Relaxed structures from a DFT study of P substituting for Ir at the coincidence interface of IrAl(110) with Ta-terminated WC-type TaN(0001)

They can include metastable forms and reference structures, such as a clean host or a free molecule. Learned potentials proposed many of the starting structures, and made any amorphous part.

A periodic cell (Al54Ir53N48PTa64), relaxed in r2SCAN with the first 50 atoms held:
220
Lattice="8.9807 4.2335 0 -8.9807 8.4671 0 -0.5475 1.3397 24.128" pbc="T T T"
Ir -3.8 4.729 0.184
Ir -0.781 4.679 0.174
Ir 2.305 4.663 0.249
Al 0.721 6.828 0.224
Al 3.76 6.801 0.234
Al -5.242 6.853 0.241
Al -2.272 6.851 0.223
Ir -0.743 9.007 0.238
Ir 2.211 8.989 0.209
Al -2.178 2.548 0.258
Al 0.869 2.566 0.292
Al 3.873 2.607 0.28
Ir 5.349 4.683 0.311
Ir 8.356 4.711 0.299
Ir -6.637 8.971 0.268
Ir -3.69 8.994 0.253
Al -2.155 11.092 0.263
Al 0.787 11.089 0.253
N 6.431 4.882 20.532
N 3.621 5.139 20.525
N 0.834 5.423 20.512
N -1.95 5.707 20.502
N -4.744 5.977 20.511
N 5.324 7.54 20.527
N 2.542 7.819 20.501
N -0.244 8.087 20.492
N -3.048 8.346 20.498
N -5.87 8.606 20.514
N 1.433 10.465 20.53
N -1.383 10.711 20.544
N 0.279 13.097 20.529
N 1.943 2.751 20.558
N -0.867 3.027 20.556
N -4.211 10.957 20.553
Ta -1.684 7.385 21.946
Ta 0.398 1.987 22.042
Ta 4.907 4.146 22.007
Ta 2.093 4.402 21.99
Ta -0.686 4.708 21.983
Ta -3.432 4.993 21.979
Ta 6.559 6.486 22.028
Ta 3.816 6.78 21.996
Ta 1.089 7.094 21.966
Ta -4.498 7.653 21.966
Ta -7.346 7.911 21.991
Ta 2.78 9.493 21.986
Ta -0.026 9.739 22.005
Ta -2.857 9.975 22.02
Ta -5.717 10.211 22.03
Ta -1.227 12.38 22.002
Al -2.207 4.712 2.3
Al 0.797 4.715 2.306
Al 0.796 8.959 2.345
Al 3.78 8.95 2.318
Ir -0.676 2.6 2.404
Ir 2.33 2.596 2.431
Al 3.81 4.721 2.354
Al 6.819 4.726 2.394
Ir -3.691 6.85 2.385
Ir -0.708 6.837 2.363
Ir 2.288 6.833 2.359
Ir 5.296 6.838 2.382
Ir -6.673 6.861 2.411
Al -8.147 8.963 2.407
Al -5.158 8.967 2.396
Al -2.181 8.965 2.374
Ir -0.675 11.085 2.448
Ir -3.657 11.072 2.454
Al -2.159 2.623 4.491
Al 0.839 2.624 4.513
Al 3.833 2.624 4.531
Ir -3.659 4.737 4.468
Ir -0.667 4.737 4.47
Ir 2.326 4.737 4.485
Ir 5.324 4.743 4.513
Ir 8.319 4.743 4.534
Al -5.159 6.852 4.492
Al -2.167 6.85 4.476
Al 0.825 6.851 4.462
Al 3.82 6.855 4.465
Ir -6.647 8.975 4.532
Ir -3.655 8.967 4.523
Ir -0.668 8.966 4.503
Ir 2.325 8.97 4.458
Al -2.163 11.091 4.538
Al 0.832 11.088 4.514
Ir -0.643 2.636 6.619
Ir 2.349 2.641 6.633
Al -2.137 4.747 6.585
Al 0.851 4.755 6.592
Al 3.843 4.757 6.607
Al 6.831 4.752 6.638
Ir -6.634 6.848 6.591
Ir -3.638 6.868 6.591
Ir -0.647 6.866 6.583
Ir 2.347 6.886 6.554
Ir 5.342 6.866 6.59
Al -8.131 8.983 6.64
Al -5.14 8.984 6.636
Al -2.144 8.99 6.626
Al 0.856 8.985 6.594
Al 3.851 8.983 6.576
Ir -0.648 11.102 6.636
Ir -3.647 11.106 6.65
Ir -3.609 4.761 8.663
Ir -0.617 4.766 8.69
Ir 2.377 4.798 8.674
Ir 5.348 4.772 8.73
Ir 8.34 4.776 8.745
Al -5.106 6.888 8.732
Al -2.113 6.883 8.715
Al 0.888 6.893 8.697
Al 3.872 6.891 8.717
Ir -6.627 8.989 8.71
Ir -3.62 9.003 8.719
Ir -0.613 8.99 8.702
Ir 2.388 8.992 8.669
Al -2.13 2.653 8.756
Al 0.917 2.654 8.81
Al -2.123 11.117 8.808
Al 0.874 11.113 8.769
Al 3.803 2.645 8.876
Al 3.783 4.735 10.849
Al 0.851 4.911 10.819
Ir -6.554 6.893 10.83
Ir -3.551 6.892 10.807
Ir -0.567 6.938 10.839
Al -5.117 9.045 10.844
Al -2.081 8.989 10.844
Al 0.978 9.015 10.832
Al 3.934 9.051 10.844
Ir -0.656 2.733 10.916
Al -2.108 4.816 10.863
Al 6.796 4.814 10.883
Ir 2.41 6.934 10.854
Ir 5.342 6.948 10.878
Al -8.181 8.964 10.861
Ir -3.605 11.142 10.926
Ir -0.596 11.078 10.914
P 1.815 2.79 11.448
Ta -3.524 4.926 13.241
Ta 6.661 6.513 13.248
Ta 3.824 6.762 13.217
Ta 0.957 7.003 13.213
Ta -1.887 7.253 13.208
Ta -4.662 7.539 13.225
Ta 5.019 4.192 13.27
Ta 2.167 4.461 13.292
Ta -0.663 4.684 13.255
Ta -7.396 7.835 13.268
Ta 2.634 9.415 13.251
Ta -0.165 9.688 13.262
Ta -2.936 9.988 13.266
Ta -5.697 10.272 13.254
Ta -1.173 12.359 13.293
Ta 0.457 2.004 13.362
N -0.861 3.025 14.748
N 3.656 5.148 14.747
N 0.821 5.409 14.741
N -2 5.656 14.709
N -4.818 5.92 14.716
N 5.313 7.503 14.705
N 2.492 7.758 14.689
N -0.327 8.027 14.69
N -3.128 8.305 14.702
N -5.916 8.594 14.728
N 1.362 10.417 14.73
N -1.426 10.7 14.742
N -4.219 10.98 14.732
N 1.952 2.774 14.754
N 6.461 4.883 14.755
N -8.706 8.836 14.779
Ta -1.799 7.337 16.147
Ta 0.458 2.054 16.207
Ta 4.952 4.17 16.184
Ta 2.143 4.435 16.184
Ta -0.672 4.695 16.167
Ta -3.481 4.955 16.153
Ta 6.63 6.549 16.18
Ta 3.822 6.811 16.16
Ta 1.011 7.074 16.152
Ta -4.602 7.605 16.157
Ta -7.401 7.869 16.183
Ta 2.693 9.452 16.158
Ta -0.112 9.717 16.168
Ta -2.915 9.987 16.173
Ta -5.717 10.258 16.18
Ta -1.226 12.368 16.196
N 1.956 2.764 17.645
N -0.857 3.03 17.642
N 6.444 4.88 17.644
N 3.638 5.145 17.636
N 0.829 5.41 17.624
N -1.977 5.674 17.611
N -4.78 5.939 17.61
N 5.32 7.526 17.624
N 2.517 7.792 17.613
N -0.289 8.057 17.607
N -3.095 8.322 17.61
N -5.9 8.587 17.625
N -8.708 8.848 17.647
N 1.396 10.438 17.621
N -1.412 10.702 17.632
N -4.219 10.967 17.636
Ta 0.458 2.057 19.105
Ta 4.948 4.17 19.098
Ta 2.142 4.434 19.09
Ta -0.661 4.702 19.079
Ta -3.462 4.972 19.071
Ta 6.631 6.554 19.094
Ta 3.83 6.821 19.077
Ta 1.032 7.09 19.063
Ta -1.769 7.357 19.056
Ta -4.574 7.621 19.069
Ta -7.386 7.884 19.09
Ta 2.719 9.474 19.072
Ta -0.085 9.739 19.079
Ta -2.896 9.999 19.087
Ta -5.708 10.26 19.096
Ta -1.221 12.377 19.101

A periodic cell (Al54Ir53N48PTa64), relaxed in r2SCAN with the first 50 atoms held:
220
Lattice="8.9807 4.2335 0 -8.9807 8.4671 0 -0.5475 1.3397 24.128" pbc="T T T"
Ir -3.8 4.729 0.184
Ir -0.781 4.679 0.174
Ir 2.305 4.663 0.249
Al 0.721 6.828 0.224
Al 3.76 6.801 0.234
Al -5.242 6.853 0.241
Al -2.272 6.851 0.223
Ir -0.743 9.007 0.238
Ir 2.211 8.989 0.209
Al -2.178 2.548 0.258
Al 0.869 2.566 0.292
Al 3.873 2.607 0.28
Ir 5.349 4.683 0.311
Ir 8.356 4.711 0.299
Ir -6.637 8.971 0.268
Ir -3.69 8.994 0.253
Al -2.155 11.092 0.263
Al 0.787 11.089 0.253
N 6.431 4.882 20.532
N 3.621 5.139 20.525
N 0.834 5.423 20.512
N -1.95 5.707 20.502
N -4.744 5.977 20.511
N 5.324 7.54 20.527
N 2.542 7.819 20.501
N -0.244 8.087 20.492
N -3.048 8.346 20.498
N -5.87 8.606 20.514
N 1.433 10.465 20.53
N -1.383 10.711 20.544
N 0.279 13.097 20.529
N 1.943 2.751 20.558
N -0.867 3.027 20.556
N -4.211 10.957 20.553
Ta -1.684 7.385 21.946
Ta 0.398 1.987 22.042
Ta 4.907 4.146 22.007
Ta 2.093 4.402 21.99
Ta -0.686 4.708 21.983
Ta -3.432 4.993 21.979
Ta 6.559 6.486 22.028
Ta 3.816 6.78 21.996
Ta 1.089 7.094 21.966
Ta -4.498 7.653 21.966
Ta -7.346 7.911 21.991
Ta 2.78 9.493 21.986
Ta -0.026 9.739 22.005
Ta -2.857 9.975 22.02
Ta -5.717 10.211 22.03
Ta -1.227 12.38 22.002
Al -2.254 4.663 2.3
Al 0.752 4.668 2.304
Al 0.752 8.905 2.349
Al 3.734 8.899 2.322
Ir 2.285 2.541 2.429
Ir -0.722 2.551 2.397
Al 3.766 4.671 2.352
Al 6.774 4.672 2.391
Ir -6.718 6.8 2.421
Ir -3.738 6.795 2.392
Ir -0.754 6.785 2.367
Ir 2.24 6.786 2.368
Ir 5.245 6.787 2.384
Al -8.191 8.905 2.405
Al -5.204 8.908 2.398
Al -2.225 8.908 2.375
Ir -0.721 11.022 2.441
Ir -3.705 11.014 2.451
Al -2.255 2.528 4.476
Al 0.747 2.526 4.494
Al 3.743 2.525 4.52
Ir -3.759 4.645 4.475
Ir -0.763 4.645 4.468
Ir 2.233 4.643 4.481
Ir 5.228 4.645 4.508
Ir 8.228 4.643 4.507
Al -5.245 6.757 4.517
Al -2.261 6.756 4.494
Al 0.728 6.758 4.478
Al 3.723 6.761 4.476
Ir -6.736 8.873 4.536
Ir -3.747 8.87 4.529
Ir -0.76 8.87 4.507
Ir 2.231 8.878 4.49
Al -2.246 10.993 4.524
Al 0.741 10.993 4.52
Ir -0.775 2.478 6.575
Ir 2.216 2.498 6.619
Al -2.278 4.618 6.574
Al 0.72 4.62 6.576
Al 3.705 4.625 6.601
Al 6.701 4.618 6.615
Ir -6.773 6.73 6.635
Ir -3.774 6.732 6.63
Ir -0.787 6.735 6.597
Ir 2.209 6.74 6.585
Ir 5.209 6.739 6.584
Al -8.268 8.846 6.633
Al -5.274 8.841 6.649
Al -2.284 8.85 6.634
Al 0.708 8.854 6.61
Al 3.711 8.854 6.603
Ir -3.777 10.966 6.634
Ir -0.786 10.985 6.618
Ir -0.804 4.582 8.628
Al -2.29 2.485 8.72
Al 0.687 2.47 8.733
Ir -3.781 4.588 8.681
Ir 2.189 4.614 8.679
Ir 5.179 4.614 8.704
Ir 8.156 4.598 8.73
Al 3.699 6.719 8.722
Ir -3.822 8.812 8.746
Ir -0.81 8.836 8.7
Ir 2.184 8.81 8.699
Al 3.678 2.476 8.771
Al -5.328 6.695 8.798
Al -2.257 6.712 8.831
Al 0.641 6.708 8.759
Ir -6.816 8.817 8.752
Al -2.329 10.932 8.788
Al 0.658 10.937 8.796
Al 0.74 4.457 10.79
Al -2.192 4.664 10.798
Al -2.32 8.707 10.838
Al 0.703 8.777 10.808
Al 3.727 8.763 10.794
Ir -0.835 2.499 10.873
Ir 2.152 2.467 10.882
Al 3.672 4.594 10.866
Al 6.612 4.581 10.884
Ir -3.883 6.626 10.876
Ir 2.21 6.67 10.851
Ir 5.222 6.735 10.872
Al -8.387 8.808 10.9
Al -5.368 8.782 10.895
Ir -3.886 10.948 10.912
Ir -0.934 10.898 10.935
Ir 2.056 10.876 10.943
P -0.328 6.481 11.369
Ta 0.551 2.083 13.231
Ta 2.196 4.494 13.245
Ta -0.648 4.715 13.235
Ta -3.456 4.971 13.221
Ta 6.677 6.547 13.221
Ta 3.824 6.806 13.228
Ta -2.804 10.055 13.247
Ta 5.04 4.242 13.267
Ta 1.047 7.132 13.344
Ta -1.743 7.372 13.252
Ta -4.492 7.671 13.278
Ta -7.266 7.962 13.303
Ta 2.722 9.511 13.255
Ta -0.037 9.812 13.258
Ta -5.606 10.316 13.251
Ta -1.097 12.456 13.291
N 2.016 2.814 14.713
N -0.807 3.055 14.7
N 6.508 4.935 14.741
N 3.681 5.19 14.732
N 0.861 5.456 14.732
N -1.951 5.703 14.708
N -4.742 5.985 14.712
N 5.353 7.55 14.694
N 2.562 7.842 14.738
N -0.252 8.12 14.75
N -3.035 8.376 14.741
N 1.452 10.505 14.737
N -1.346 10.774 14.733
N -4.144 11.029 14.72
N -5.827 8.653 14.757
N -8.632 8.913 14.754
Ta -3.435 4.996 16.15
Ta 0.503 2.097 16.171
Ta 4.994 4.212 16.174
Ta 2.18 4.472 16.164
Ta -0.631 4.731 16.157
Ta 6.673 6.588 16.163
Ta 3.866 6.851 16.165
Ta 1.057 7.119 16.186
Ta -1.748 7.384 16.166
Ta -4.545 7.652 16.175
Ta -7.348 7.924 16.188
Ta 2.746 9.504 16.17
Ta -0.058 9.775 16.178
Ta -2.859 10.039 16.174
Ta -5.666 10.304 16.177
Ta -1.176 12.42 16.184
N 1.984 2.794 17.633
N -0.825 3.056 17.626
N 6.475 4.911 17.636
N 3.666 5.171 17.628
N 0.859 5.433 17.621
N -1.945 5.701 17.611
N -4.744 5.971 17.616
N 5.351 7.554 17.62
N 2.552 7.823 17.622
N -0.256 8.093 17.622
N -3.057 8.357 17.62
N -5.863 8.623 17.632
N -8.675 8.886 17.64
N 1.432 10.475 17.629
N -1.377 10.739 17.634
N -4.184 11 17.634
Ta 0.474 2.074 19.096
Ta 4.965 4.186 19.094
Ta 2.157 4.449 19.084
Ta -0.645 4.716 19.075
Ta -3.444 4.986 19.07
Ta 6.648 6.57 19.088
Ta 3.848 6.835 19.078
Ta 1.05 7.105 19.07
Ta -1.75 7.373 19.062
Ta -4.556 7.639 19.074
Ta -7.369 7.903 19.091
Ta 2.738 9.491 19.077
Ta -0.067 9.758 19.083
Ta -2.877 10.018 19.088
Ta -5.691 10.278 19.094
Ta -1.204 12.395 19.097

A periodic cell (Al54Ir53N48PTa64), relaxed in r2SCAN with the first 50 atoms held:
220
Lattice="8.9807 4.2335 0 -8.9807 8.4671 0 -0.5475 1.3397 24.128" pbc="T T T"
Ir -3.8 4.729 0.184
Ir -0.781 4.679 0.174
Ir 2.305 4.663 0.249
Al 0.721 6.828 0.224
Al 3.76 6.801 0.234
Al -5.242 6.853 0.241
Al -2.272 6.851 0.223
Ir -0.743 9.007 0.238
Ir 2.211 8.989 0.209
Al -2.178 2.548 0.258
Al 0.869 2.566 0.292
Al 3.873 2.607 0.28
Ir 5.349 4.683 0.311
Ir 8.356 4.711 0.299
Ir -6.637 8.971 0.268
Ir -3.69 8.994 0.253
Al -2.155 11.092 0.263
Al 0.787 11.089 0.253
N 6.431 4.882 20.532
N 3.621 5.139 20.525
N 0.834 5.423 20.512
N -1.95 5.707 20.502
N -4.744 5.977 20.511
N 5.324 7.54 20.527
N 2.542 7.819 20.501
N -0.244 8.087 20.492
N -3.048 8.346 20.498
N -5.87 8.606 20.514
N 1.433 10.465 20.53
N -1.383 10.711 20.544
N 0.279 13.097 20.529
N 1.943 2.751 20.558
N -0.867 3.027 20.556
N -4.211 10.957 20.553
Ta -1.684 7.385 21.946
Ta 0.398 1.987 22.042
Ta 4.907 4.146 22.007
Ta 2.093 4.402 21.99
Ta -0.686 4.708 21.983
Ta -3.432 4.993 21.979
Ta 6.559 6.486 22.028
Ta 3.816 6.78 21.996
Ta 1.089 7.094 21.966
Ta -4.498 7.653 21.966
Ta -7.346 7.911 21.991
Ta 2.78 9.493 21.986
Ta -0.026 9.739 22.005
Ta -2.857 9.975 22.02
Ta -5.717 10.211 22.03
Ta -1.227 12.38 22.002
Al -2.234 4.698 2.305
Al 0.775 4.697 2.303
Al 3.757 8.936 2.331
Ir -0.703 2.582 2.402
Ir 2.31 2.574 2.409
Al 3.791 4.702 2.351
Al 6.799 4.707 2.394
Ir -6.695 6.839 2.418
Ir -3.713 6.833 2.391
Ir -0.728 6.819 2.366
Ir 2.266 6.821 2.362
Ir 5.271 6.821 2.383
Al -8.169 8.945 2.405
Al -5.178 8.948 2.395
Al -2.193 8.946 2.384
Al 0.777 8.942 2.357
Ir -0.692 11.067 2.448
Ir -3.673 11.051 2.453
Al -2.208 2.595 4.487
Al 0.793 2.592 4.496
Al 3.791 2.591 4.516
Ir -3.71 4.708 4.48
Ir -0.716 4.705 4.469
Ir 2.283 4.678 4.454
Ir 5.284 4.709 4.512
Ir 8.276 4.712 4.532
Al -5.207 6.825 4.504
Al -2.208 6.822 4.486
Al 0.785 6.815 4.466
Al 3.774 6.817 4.468
Ir -3.696 8.937 4.527
Ir -0.698 8.937 4.518
Ir 2.279 8.939 4.49
Ir -6.691 8.964 4.514
Al -2.192 11.054 4.537
Al 0.793 11.059 4.529
Ir 2.283 6.786 6.536
Ir -0.708 2.591 6.608
Ir 2.279 2.593 6.628
Al -2.206 4.715 6.595
Al 0.789 4.709 6.579
Al 3.775 4.705 6.599
Al 6.774 4.706 6.635
Ir -3.708 6.822 6.603
Ir -0.706 6.83 6.58
Ir 5.282 6.828 6.591
Ir -6.697 6.857 6.604
Al -8.2 8.941 6.64
Al -5.209 8.95 6.635
Al -2.21 8.941 6.629
Al 3.739 8.936 6.622
Ir -3.709 11.063 6.64
Ir -0.711 11.056 6.644
Al 0.858 8.943 6.704
Al -2.197 2.61 8.74
Ir -3.703 4.712 8.698
Ir -0.688 4.722 8.669
Ir 2.283 4.732 8.695
Ir 5.271 4.713 8.728
Al -2.182 6.831 8.711
Al 3.806 6.797 8.69
Al -5.165 6.894 8.742
Al 0.837 6.882 8.684
Ir -0.749 8.946 8.713
Ir -3.732 8.963 8.736
Al 0.776 2.603 8.77
Al 3.748 2.596 8.796
Ir 8.251 4.713 8.753
Ir -6.731 8.946 8.753
Al 0.771 11.038 8.788
Al -2.229 11.057 8.814
P 2.522 8.982 9.008
Ir -3.604 6.826 10.817
Ir -0.617 6.827 10.805
Ir 2.212 2.648 10.914
Ir -0.736 2.658 10.888
Al -2.13 4.748 10.864
Al 3.738 4.747 10.88
Al 6.717 4.736 10.893
Al 0.805 4.759 10.869
Ir -6.648 6.744 10.857
Ir 2.378 6.903 10.861
Ir 5.308 6.873 10.87
Al -8.249 8.948 10.889
Al -5.232 8.929 10.88
Al -2.177 8.919 10.852
Al 0.789 8.917 10.853
Ir -0.77 11.043 10.948
Ir -3.799 11.09 10.938
Al 4 8.97 11
Ta 0.537 2.063 13.246
Ta 6.687 6.53 13.235
Ta 3.827 6.768 13.226
Ta 0.962 7.013 13.204
Ta -1.852 7.277 13.217
Ta -4.603 7.567 13.248
Ta 5.044 4.213 13.286
Ta 2.197 4.465 13.266
Ta -0.659 4.705 13.254
Ta -3.491 4.938 13.27
Ta -7.328 7.882 13.274
Ta 2.65 9.424 13.275
Ta -0.124 9.743 13.276
Ta -2.87 10.019 13.266
Ta -5.641 10.284 13.261
Ta -1.123 12.415 13.301
N 1.994 2.788 14.723
N -0.821 3.035 14.711
N 3.671 5.163 14.741
N 0.84 5.42 14.725
N -1.981 5.676 14.727
N -4.795 5.933 14.728
N 5.333 7.513 14.708
N 2.507 7.775 14.699
N -0.302 8.054 14.692
N -3.092 8.334 14.717
N -5.875 8.611 14.742
N 1.398 10.452 14.739
N -1.39 10.736 14.748
N -4.182 11.004 14.738
N 6.493 4.906 14.756
N -8.661 8.881 14.756
Ta 0.484 2.071 16.177
Ta 4.974 4.186 16.184
Ta 2.162 4.447 16.17
Ta -0.651 4.706 16.161
Ta -3.462 4.967 16.162
Ta 6.654 6.564 16.172
Ta 3.84 6.823 16.163
Ta 1.028 7.087 16.151
Ta -1.777 7.354 16.153
Ta -4.578 7.621 16.166
Ta -7.377 7.891 16.182
Ta 2.713 9.466 16.167
Ta -0.089 9.736 16.172
Ta -2.89 10.006 16.175
Ta -5.692 10.274 16.178
Ta -1.198 12.391 16.192
N 1.969 2.775 17.636
N -0.839 3.038 17.632
N 6.461 4.893 17.643
N 3.65 5.153 17.633
N 0.843 5.418 17.619
N -1.962 5.683 17.613
N -4.766 5.95 17.617
N 5.334 7.534 17.624
N 2.529 7.8 17.614
N -0.274 8.068 17.609
N -3.079 8.334 17.615
N -5.884 8.6 17.628
N -8.69 8.865 17.641
N 1.41 10.451 17.625
N -1.395 10.716 17.633
N -4.202 10.979 17.637
Ta 0.466 2.063 19.098
Ta 4.956 4.176 19.097
Ta 2.149 4.439 19.085
Ta -0.653 4.707 19.076
Ta -3.454 4.976 19.073
Ta 6.64 6.56 19.091
Ta 3.838 6.826 19.077
Ta 1.039 7.095 19.063
Ta -1.76 7.362 19.058
Ta -4.566 7.628 19.071
Ta -7.378 7.891 19.089
Ta 2.727 9.479 19.075
Ta -0.077 9.745 19.08
Ta -2.887 10.006 19.088
Ta -5.7 10.267 19.094
Ta -1.212 12.384 19.099

A slab (Al54Ir53N48PTa64), relaxed in r2SCAN with the first 50 atoms held:
220
Lattice="8.9807 4.2335 0 -8.9807 8.4671 0 0 0 34.85" pbc="T T F"
N -1.95 5.707 13.745
N 2.542 7.819 13.743
N -0.244 8.087 13.735
N -3.048 8.346 13.741
N 0.279 0.396 13.771
N 4.77 2.49 13.796
N 1.943 2.751 13.801
N -0.867 3.027 13.798
N 6.431 4.882 13.774
N 3.621 5.139 13.768
N 0.834 5.423 13.755
N -4.744 5.977 13.754
N 5.324 7.54 13.77
N -5.87 8.606 13.757
N 1.433 10.465 13.773
N -1.383 10.711 13.787
Ta 7.754 3.913 15.245
Ta 4.907 4.146 15.25
Ta 2.093 4.402 15.232
Ta -0.686 4.708 15.226
Ta -3.432 4.993 15.222
Ta 3.816 6.78 15.239
Ta 1.089 7.094 15.209
Ta -1.684 7.385 15.189
Ta -4.498 7.653 15.209
Ta -7.346 7.911 15.234
Ta 2.78 9.493 15.228
Ta -0.026 9.739 15.248
Ta 3.264 1.744 15.273
Ta 0.398 1.987 15.285
Ta 6.559 6.486 15.271
Ta -2.857 9.975 15.262
Ir -1.328 6.019 17.545
Ir 1.797 1.844 17.639
Al -2.725 3.888 17.629
Al 6.279 3.965 17.634
Ir 1.757 6.003 17.62
Ir -4.348 6.069 17.555
Al 3.213 8.14 17.605
Al -5.789 8.193 17.612
Al -2.82 8.19 17.594
Al 0.174 8.168 17.595
Ir -4.238 10.334 17.624
Ir -1.291 10.347 17.609
Ir 1.663 10.329 17.58
Al 0.239 12.428 17.623
Ir -1.173 1.817 17.67
Al 0.322 3.906 17.663
Al 3.326 3.947 17.651
Ir 4.801 6.023 17.682
P 1.384 10.53 4.66
Ta 3.274 1.827 6.515
Ta 0.479 2.097 6.521
Ta -2.317 2.319 6.514
Ta 7.776 3.918 6.505
Ta 4.977 4.183 6.508
Ta 2.165 4.476 6.508
Ta -0.647 4.723 6.501
Ta -3.448 4.959 6.507
Ta 3.862 6.826 6.513
Ta 1.037 7.101 6.504
Ta -1.794 7.352 6.505
Ta -4.591 7.621 6.504
Ta -7.385 7.941 6.491
Ta 2.741 9.46 6.474
Ta -0.131 9.727 6.48
Ta -2.92 9.992 6.514
N 1.405 10.454 7.939
N 0.279 0.409 7.995
N 4.772 2.517 7.99
N 1.97 2.789 7.991
N -0.836 3.046 7.99
N 6.468 4.888 7.98
N 3.658 5.159 7.986
N 0.848 5.435 7.976
N -1.961 5.685 7.981
N -4.762 5.952 7.981
N 5.344 7.534 7.985
N 2.534 7.797 7.98
N -0.284 8.061 7.978
N -3.096 8.329 7.976
N -5.887 8.611 7.99
N -1.409 10.718 7.986
Ta 3.279 1.803 9.42
Ta 0.474 2.067 9.423
Ta -2.33 2.326 9.418
Ta 7.772 3.916 9.415
Ta 4.966 4.18 9.418
Ta 2.159 4.449 9.415
Ta -0.648 4.711 9.41
Ta -3.454 4.972 9.409
Ta 3.845 6.826 9.413
Ta 1.037 7.095 9.403
Ta -1.771 7.357 9.404
Ta -4.579 7.621 9.406
Ta -7.384 7.889 9.405
Ta 2.72 9.475 9.394
Ta -0.086 9.74 9.398
Ta -2.894 10.004 9.415
N 0.284 0.394 10.876
N 4.775 2.511 10.877
N 1.965 2.775 10.881
N -0.842 3.038 10.878
N 6.457 4.888 10.88
N 3.65 5.153 10.875
N 0.844 5.421 10.867
N -1.959 5.686 10.862
N -4.764 5.953 10.86
N 5.336 7.535 10.873
N 2.534 7.806 10.861
N -0.271 8.074 10.856
N -3.08 8.336 10.861
N -5.889 8.599 10.868
N 1.412 10.453 10.858
N -1.396 10.716 10.87
Ta 3.278 1.799 12.337
Ta 0.465 2.061 12.341
Ta -2.342 2.325 12.335
Ta 7.767 3.916 12.336
Ta 4.955 4.175 12.338
Ta 2.148 4.439 12.329
Ta -0.653 4.707 12.322
Ta -3.453 4.978 12.317
Ta 3.838 6.826 12.322
Ta 1.04 7.097 12.308
Ta -1.76 7.364 12.303
Ta -4.567 7.629 12.314
Ta -7.38 7.891 12.326
Ta 2.727 9.482 12.313
Ta -0.077 9.747 12.318
Ta -2.888 10.006 12.329
Al -5.767 6.041 19.701
Al -2.778 6.037 19.68
Al 0.228 6.042 19.682
Al 3.243 6.045 19.727
Ir -1.276 8.159 19.735
Ir 1.72 8.164 19.733
Al 0.231 10.28 19.724
Al 0.266 1.813 19.781
Al 3.255 1.816 19.77
Ir -1.245 3.923 19.77
Ir 1.762 3.914 19.794
Ir 4.757 3.923 19.818
Ir 7.741 3.936 19.815
Al 6.252 6.047 19.769
Ir -7.24 8.175 19.788
Ir -4.26 8.17 19.759
Ir 4.725 8.162 19.752
Al -2.746 10.283 19.751
Ir -4.255 6.045 21.843
Ir -1.258 6.047 21.835
Ir 1.736 6.048 21.833
Ir -1.247 1.817 21.89
Ir 1.747 1.809 21.895
Al -2.753 3.933 21.867
Al 0.246 3.934 21.877
Al 3.245 3.93 21.891
Al 6.247 3.926 21.909
Ir 4.734 6.049 21.872
Al -5.747 8.157 21.895
Al -2.761 8.155 21.874
Al 0.238 8.156 21.852
Al 3.231 8.161 21.855
Ir -4.243 10.271 21.884
Ir -1.249 10.267 21.868
Ir 1.737 10.275 21.857
Al 0.252 12.392 21.908
Ir 1.74 8.151 23.948
Al 0.251 1.806 24.014
Al 3.235 1.801 24.015
Ir -1.253 3.93 23.963
Ir 1.74 3.94 23.966
Ir 4.73 3.924 23.977
Ir 7.735 3.924 23.993
Al -5.748 6.046 23.992
Al -2.748 6.046 23.977
Al 0.244 6.045 23.979
Al 3.231 6.048 23.989
Al 6.226 6.045 23.998
Ir -7.239 8.156 23.996
Ir -4.25 8.155 23.981
Ir -1.247 8.159 23.957
Ir 4.731 8.167 23.957
Al -2.747 10.272 23.994
Al 0.251 10.278 24
Ir -1.258 1.802 26.041
Ir -1.248 6.043 26.031
Ir 4.727 6.046 26.038
Ir -4.242 6.051 26.03
Ir -4.242 10.264 26.044
Ir -1.254 10.283 26.04
Ir 1.741 1.765 26.07
Al -2.751 3.929 26.126
Al 0.246 3.924 26.133
Al 3.222 3.923 26.138
Al 6.214 3.924 26.13
Ir 1.739 6.045 26.054
Al -2.731 8.159 26.12
Al 0.259 8.164 26.127
Al 3.232 8.165 26.126
Ir 1.742 10.316 26.059
Al -5.806 8.157 26.301
Al 0.31 12.391 26.307
Ir -1.259 3.938 28.112
Ir 1.725 3.86 28.126
Ir 4.705 3.945 28.119
Ir 7.65 3.929 28.128
Ir -1.223 8.139 28.113
Ir 4.737 8.149 28.11
Ir -4.166 8.153 28.123
Ir 1.755 8.226 28.121
Al 0.168 1.796 28.27
Al 3.307 1.794 28.271
Al -2.724 6.025 28.343
Al 0.275 6.042 28.337
Al 3.204 6.045 28.34
Al -5.67 6.057 28.261
Al 0.178 10.289 28.268
Al 6.203 6.061 28.35
Al -2.748 10.275 28.368
